First-principles data

PBE predicts that Mn3ZnCo2Ga2N2 (space group Fmmm) (remark: doubtful) has a mean distance from Zn to its 2 nearest neighbours of 2.066 Å.